{"formula": "amorphous MoO3, OH coverage 4.1 nm⁻² (native MoOx model)", "case": "reaction aniline → NHPh* + H* (by N-H scission), lateral cell area: 1.46 nm²", "xc": "r2SCAN+rVV10", "remark": "not checked against measurements; one patch of a glass that a learned potential made", "E(adsorbed products) − E(separated reactants) [eV]": -0.55}
{"formula": "Cu", "sg": "Fm-3m", "case": "La on Cu's site", "xc": "PBEsol + defect scattering theory", "Δρ_0/c in the dilute limit [μΩ cm per at.%]": 12.3}
{"formula": "atomic Br adsorbed on Ir(111), with a quarter layer of O in fcc hollows (2×2)", "case": "coverage of 0.98 × 10¹⁴ cm⁻²", "xc": "r2SCAN+rVV10", "surface deformation energy [eV]": 0.06, "interaction energy (E_int) of the distorted fragments, adsorbate and surface [eV]": -2.86, "dispersion component of the adsorption energy from the nonlocal correlation functional [eV]": -0.25, "change in vibrational zero-point energy (ZPE) due to adsorption [eV]": 0.02, "highest harmonic ν̃ of the adsorbate [cm-1]": 229}
{"formula": "clean W(110)", "case": "dicarbonyl(methylcyclopentadienyl)(nitrosyl)molybdenum adsorbed on a full inhibitor layer of aniline (bound by aniline → C6H6N* + ½ H2; 2.0 per nm²), lateral cell area: 1.48 nm²", "xc": "transition-state theory on r2SCAN+rVV10", "remark": "not checked against measurements; with estimated vibrations", "Arrhenius desorption activation energy of the intact molecule at 250 °C [eV]": 4.19, "log10 of the desorption prefactor of the molecularly adsorbed species in s⁻¹ at 250 °C": 22.1, "base-10 logarithm of the rate constant for desorption of the intact molecule in s⁻¹ at 150 °C": -27.8, "base-10 logarithm of the rate constant for desorption of the intact molecule in s⁻¹ at 250 °C": -18.2, "base-10 logarithm of the rate constant for desorption of the intact molecule in s⁻¹ at 350 °C": -11.8}
{"formula": "gaseous GeCl", "case": "name: chlorogermylidyne radical", "xc": "binary-encounter-Bethe (BEB) theory on Hartree-Fock orbitals with an ωB97M-V threshold", "remark": "not checked against measurements", "position of the maximum in the electron ionisation cross-section [eV]": 57}
{"formula": "O_i in a-In-Ga-Zn-O (In:Ga:Zn = 1:2:1)", "xc": "HSE06 (relaxed in HSE06)", "remark": "a learned potential made the glass; not checked against measurements, and a related check on crystals missed", "transition energy E(0/-2), standard deviation over sites [eV]": 0.22, "transition energy E(0/-1), standard deviation over sites [eV]": 0.35, "transition energy E(-1/-2), standard deviation over sites [eV]": 0.27, "SD over sites of the (0/-2) CTL above the VBM [eV]": 0.27, "SD over sites of the (0/-1) CTL above the VBM [eV]": 0.38, "SD over sites of the (-1/-2) CTL above the VBM [eV]": 0.33}
{"formula": "shorted metal-insulator-metal capacitor with CoSi2(110) electrodes and a wurtzite AlN(0001) dielectric", "case": "film thickness 8 cation planes, fluorite CoSi2 electrodes strained to the film, sharp interfaces, single domain", "xc": "r2SCAN+rVV10", "remark": "not checked against measurements", "out-of-plane polarization change ΔP_z from the layered hexagonal phase to the film-center structure at zero field [μC/cm2]": 138.3, "dielectric displacement at the film centre [μC/cm2]": 141.0, "strain normal to the interface at the film's mid-thickness, taking bulk with the same in-plane lattice as zero [%]": 0.3, "mean out-of-plane polar cation–anion displacement δ_z in the bulk crystal [angstrom]": 0.59}
{"formula": "hydroxylated monoclinic ZrO2(-111) facet bearing 4.5 bridging OH groups per square nanometer", "case": "HfCl4 adsorbed on a full inhibitor layer of trimethoxy(propyl)silane (bound by Si(nPr)(OMe)3 + H* → SiC5H13O2* + CH4O; 2.3 per nm²), surface cell area 1.33 nm², p = 10 Pa", "xc": "transition-state theory on r2SCAN+rVV10", "remark": "not checked against measurements; with estimated vibrations", "log10(equilibrium coverage) of the molecularly adsorbed species at 250 °C, as a fraction of sites and with reactions neglected": -9.4}
{"formula": "gaseous SiH3(CF3)", "case": "name: (trifluoromethyl)silane", "xc": "binary-encounter-Bethe (BEB) theory on Hartree-Fock orbitals with an ωB97M-V threshold", "remark": "not checked against measurements", "total electron ionization cross section at 15 eV [Å²]": 0.304, "total electron ionization cross section at 20 eV [Å²]": 1.48, "total electron ionization cross section at 30 eV [Å²]": 4.08, "total electron ionization cross section at 50 eV [Å²]": 6.69, "total electron ionization cross section at 70 eV [Å²]": 7.62, "total electron ionization cross section at 100 eV [Å²]": 7.89}
{"formula": "dissociative ionization of gaseous BrCl by electron impact to form Br⁺ + Cl + 2 e⁻", "xc": "B2GP-PLYP-D3(BJ)//ωB97X-D3(BJ)", "remark": "not checked against measurements", "minimum energy thermochemically required for the reaction at 0 K [eV]": 13.72}
{"formula": "wurtzite ZnO containing 16.7 at.% cadmium relative to total cations", "case": "fully relaxed, single Zn40Cd8O48 SQS", "xc": "DFT-LDA", "remark": "the same calculation in r2SCAN+rVV10 missed its lab check; the gap is narrow, which makes responses unsure", "ε_∞,⊥": 5.91, "high-frequency dielectric constant parallel to the c axis": 5.84}
{"formula": "hcp Zr bicrystal boundary of symmetric tilt type, GB plane (11-27), tilt axis [1-100]", "xc": "r2SCAN meta-GGA", "remark": "may depend on the cell's size", "nearest-neighbour Zr–Zr spacing (minimum) [angstrom]": 2.75}
{"formula": "reaction Mo(PhEt)2* → Mo(cyclo[C(CHCH3)CHCHCHCHCH])(PhEt)* + H* on Mo(110) precovered with 4.6 O per nm²", "case": "1.75 nm² cell, PhEt: ethylbenzene", "xc": "harmonic transition-state theory on optB88-vdW//rev-vdW-DF2", "remark": "the same calculation in rev-vdW-DF2 missed its lab check on clean surfaces' barriers; may be too fast, as any rise to the separated fragments isn't counted", "log10(k_1/s⁻¹), forward step, T = 200 °C": 10.8, "log10(k_1/s⁻¹), forward step, T = 300 °C": 11.2, "log10(k_1/s⁻¹), forward step, T = 400 °C": 11.5}
{"formula": "hcp Re bicrystal boundary of symmetric tilt type, GB plane (10-14), tilt axis [1-210]", "xc": "LAK + Landauer transport", "remark": "the same calculation in r2SCAN missed its lab check", "specific resistance [fΩ m²]": 0.893, "mean electron reflectance [%]": 55.0, "Landauer conductance per unit cross-sectional area [×10¹⁵ S/m²]": 0.6152}
{"formula": "gas-phase negative ion formation via e⁻ + SiOI2 → SiI2 + O⁻", "xc": "B2GP-PLYP-D3(BJ)//ωB97X-D3(BJ)", "remark": "not checked against measurements", "minimum energy thermochemically required for the reaction at 0 K [eV]": 4.14}
{"formula": "Si-O scission by HF(aq) + H3O⁺(aq) in Si(OH)3-OSn(OH)3 (Sn silicate cluster)", "case": "microsolvated by 3 additional H2O, c(preassociated etchant) = 1 mol/L, associative path", "xc": "r2SCAN-D4/SMD//B3LYP-D4", "remark": "this method missed its lab check; the change with temperature is unreliable; the metal has fewer neighbors than in many solids, so may react far more easily than its film; the metal may hold too few waters; forms with a further bridge, which can be much lower, were left out", "log10 of the Eyring rate constant per bond (s⁻¹) at 80 °C and 1 M preassociated etchant": 6.2}
{"formula": "AlCo", "sg": "Pm-3m, cubic", "case": "freestanding 1 nm thick membrane with (110) surface orientation, made, 5 atomic layers thick, [001] transport direction, T = 300 K", "xc": "r2SCAN on rescaled PBEsol geometries", "remark": "not checked against measurements", "width-normalized ballistic conductance at ΔE_F = -0.2 eV [G₀/nm]": 10.5, "width-normalized ballistic conductance at ΔE_F = -0.1 eV [G₀/nm]": 11.1, "width-normalized ballistic conductance at ΔE_F = +0.1 eV [G₀/nm]": 9.11, "width-normalized ballistic conductance at ΔE_F = +0.2 eV [G₀/nm]": 8.75}
{"formula": "CH2CN(a) → CH2(a) + CN(a), NiSi(111), Ni/Si termination", "xc": "r2SCAN+rVV10//rev-vdW-DF2", "remark": "not checked against measurements", "ΔE_r (each adsorbed species calculated separately) [eV]": 0.53}
{"formula": "amorphous SiO2 with 4.1 F per nm²", "case": "etch step (*O)2SiF2 + Cl(g) → (*O)SiClF2 + *O• (Cl• breaking the Si-O back bond, from the Si side; once the site has reacted with 1 HF), at a site where one Si atom starts bonded to F at 1.56, F at 1.57, O at 1.60, O at 1.60 Å, 1.45 nm² cell", "xc": "RPBE//r2SCAN+rVV10", "remark": "not checked against measurements; one patch of a glass that a learned potential made; one site of one small amorphous model; the surface is metastable, as it has a lower form; without the halogen atom's spin-orbit coupling", "adsorption energy of the reactant in the initial state, negative when bound [eV]": 0.24, "product energy with respect to the separated reactants [eV]": 1.28, "ΔE (separated reactants → product, best site) [eV]": 1.14}
{"formula": "beta-Si3N4", "sg": "P63/m", "case": "interstitial C, charge -1, spin 1/2, about Cs symmetry, nucleus: C with 1 N at 1.47 Å and 3 Si at 1.84 to 1.85 Å, part of the defect, 1.47 Å from the atom with the most spin", "xc": "HSE06 hybrid DFT", "smallest-magnitude principal value of the ¹³C hyperfine tensor [MHz]": -15.1, "intermediate-magnitude principal value of the ¹³C hyperfine tensor [MHz]": -19.2, "A(¹³C) principal value (largest in magnitude) [MHz]": -25.0, "core spin-polarisation contribution to the ¹³C Fermi contact term [MHz]": -0.34}
{"formula": "Ta(CH3O)3(NH2)* → Ta(CH3O)3* + NH2* on TaN(10-11) (ε phase, N-term.)", "xc": "harmonic transition-state theory on RPBE//rev-vdW-DF2", "log10(k_1/s⁻¹), forward step, T = 200 °C": 7.1, "log10(k_1/s⁻¹), forward step, T = 300 °C": 8.5, "log10(k_1/s⁻¹), forward step, T = 400 °C": 9.5, "log10 of the reverse rate coefficient in s⁻¹ per surface site at 300 °C, for unit coverages of the reacting species": 5.0}
{"formula": "wurtzite AlN with Ca on 8.33% of the cation sites and Zr on 8.33% of the cation sites", "case": "(0001) film at -1% biaxial strain, one quasi-random Al40Ca4Zr4N48 cell", "xc": "r2SCAN meta-GGA", "remark": "not checked against measurements", "κ_⊥ (static, perpendicular to c, fixed strain)": 8.90, "κ_33 (static, fixed strain)": 11.05}
{"formula": "CNb", "sg": "Fm-3m, cubic", "case": "Al diffusion by exchange with a vacancy, substituting for Nb, as a complex with a vacant Nb site", "xc": "r2SCAN meta-GGA", "q_Bader(Al) at the transition state [e]": 2.42, "Al magnetic moment at the saddle point [μB]": 0.0, "saddle-point relaxation volume [Å3]": 2.4, "shortest Al–C separation in the transition-state geometry [angstrom]": 2.01, "shortest Al–Nb separation in the transition-state geometry [angstrom]": 2.60}
{"formula": "outward diffusion of O at the Ni-terminated δ-Ni2Si(100) surface", "case": "axes b < a < c, the most weakly bound atom of an adsorbed layer of 5.7 O atoms/nm² (3 per cell), with the others left on the surface, from its most stable site 2.15 to 4.3 Å deep to that up to 2.15 Å deep", "xc": "rev-vdW-DF2", "remark": "not checked against measurements; a whole plane shifted sideways, so it may depend on the slab's size", "zero-point-exclusive overall barrier height [eV]": 1.14, "ΔE_ZPE (transition state minus initial state) [eV]": 0, "attempt frequency ν_0 (T = 300 °C) [s⁻¹]": 2.9e+12}
{"formula": "HfO2 on Ge(001)", "case": "Hf atom (bonded to 6 O at 1.95 to 2.63 Å; 2.8 Å into the amorphous HfO2 from the interface) in a stack", "xc": "PBEsol ΔSCF on HSE06 geometries", "remark": "atoms' shifts narrowly missed their lab check; one small model of the interface; the frozen core made Hf's shifts 21% too large in test molecules", "E_B − ⟨E_B⟩ for Hf 4f (average taken inside the amorphous HfO2) [eV]": -0.22, "Hf 4f binding energy shift without final-state screening, measured from the average line inside the amorphous HfO2 [eV]": -0.18, "core-hole screening contribution to the Hf 4f shift with respect to the average line in the interior of the amorphous HfO2 [eV]": -0.04}
{"formula": "5-layer stack of BN in Ab Bc Ca Bc Ab stacking", "case": "anion positions in capital letters, lowest atomic plane first", "xc": "HSE06 on r2SCAN+rVV10 geometries", "remark": "not checked against measurements", "K-point valence band edge referenced to the upper vacuum level [eV]": -6.623, "fraction of the VBM state localized on layer 1 from the bottom [%]": 50, "fraction of the VBM state localized on layer 2 from the bottom [%]": 0.00, "fraction of the VBM state localized on layer 3 from the bottom [%]": 0.00, "fraction of the VBM state localized on layer 4 from the bottom [%]": 0.00, "fraction of the VBM state localized on layer 5 from the bottom [%]": 50}
{"formula": "In-Ga-Zn oxide (amorphous, 2:2:1 metal atomic ratio)", "case": "Ga atom (bonded to 5 O at 1.86 to 2.06 Å) (the 2nd highest in coupling of 3 such), sample 5, generated by quenching, no defect introduced", "xc": "r2SCAN meta-GGA", "remark": "such values missed their lab check; a learned potential made the glass", "C_Q (e²qQ/h) of ⁷¹Ga [MHz]": -12.4, "EFG tensor asymmetry": 0.63}
{"formula": "the gas-phase reaction Zn(acac)2 + HF → ZnF(acac) + Hacac", "case": "acac: acetylacetonato", "xc": "PBE0-D3(BJ)", "remark": "not checked against measurements; the saddle lies below the separated products; the barrier from the reactants' complex may be much higher", "one-step activation enthalpy at 298 K relative to the separated reactants [kJ mol⁻¹]": 3.2, "Eyring activation entropy of one step at 298 K and 1 bar, with separated reactants as reference [J/(mol K)]": -130}
{"formula": "Mo at the hcp Ru Σ7 (21-30)[0001] symmetric tilt GB", "case": "solute coverage of one atom per 0.61 nm²", "xc": "GGA-PBEsol", "remark": "the same calculation in r2SCAN missed its lab check", "E_seg at the most favorable segregation site, relative to a substitutional site in bulk Ru (negative if bound) [eV]": -0.47}
{"formula": "Si-Ge bond-breaking step in wet etching of SiGe (modeled by the SiH3-GeH3 cluster) by liquid water", "case": "pure water, 3 explicit water molecules added, direct reaction, no adduct formed", "xc": "ωB97M-V/C-PCM//B3LYP-D4", "remark": "this method missed its lab check; the change with temperature is unreliable; ωB97M-V's barriers for Ge and SiGe are far above those from measured etch rates", "log10 of the per-bond transition state theory rate in s⁻¹ at 80 °C in pure H2O": -5.6, "log10 of the per-bond transition state theory rate in s⁻¹ at 160 °C in pure H2O": -3.6}
{"formula": "splitting of surface-bound Ni(CH3N(CH3)CH2CHN(CH3)CH3)Cl2 into NiCl2 and CH3N(CH3)CH2CHN(CH3)CH3 adsorbates on the aluminum/nickel-terminated (110) face of NiAl", "xc": "r2SCAN+rVV10//rev-vdW-DF2", "remark": "the same calculation in rev-vdW-DF2 missed its lab check; the barrier may be far too high, as the path may not begin at the reactant's lowest pose", "reaction barrier measured from the adsorbed reactant [eV]": 1.38}
{"formula": "gaseous Ru(C2H4)(CO)2", "case": "name: dicarbonyl(ethylene)ruthenium", "xc": "CCSD(T)//ωB97X-D3(BJ)", "remark": "not checked against measurements", "IE_v [eV]": 8.33, "IP_ad [eV]": 7.32, "E(neutral) − E(anion) with both at the neutral equilibrium geometry [eV]": 0.83, "adiabatic electron affinity (EA_a) [eV]": 1.52, "anion vertical electron detachment energy (VEDE) [eV]": 2.89}